According to r²SCAN-D4/SMD//B3LYP-D4, the aqueous oxidation of the Si-H bond of Si(SiH3)3-H (a cluster model of silicon) by H2SO5 (3 further explicit waters, etchant at 1 mol/L, its parts already together, one-step oxidation) (remark: this method missed its lab check) has a Gibbs energy change ΔG for forming the prereaction complex from the separated reactants at 25 °C of 40.5 kJ mol⁻¹, a Gibbs energy of the transition state relative to the separated reactants (Si-O forms, H-O forms, Si-H breaks, O-O breaks and H transfer, 25 °C) of 75.8 kJ/mol and a ΔG(separated reactants → product complex) at 25 °C of -383.0 kJ mol⁻¹. According to LC-ωPBE-D3(BJ)/SMD//B3LYP-D4, the aqueous cleavage of the In-O bond of [In(OH)3-OSi(OH)3]⁻ (a cluster model of a silicate of In) by water (3 further explicit waters, in pure water, hydrolysis) (remark: this method missed its lab check; includes the metal's uptake of water; the metal may hold too few waters; forms with a further bridge, which can be much lower, were left out) has a Gibbs energy change ΔG for forming the prereaction complex from the separated reactants at 25 °C of 4.1 kJ mol⁻¹, an activation free energy ΔG‡ for breaking the In-O bond at 25 °C (referenced to infinitely separated reactants) of 24.0 kJ mol⁻¹ and a ΔG(separated reactants → product complex) at 25 °C of 9.2 kJ mol⁻¹.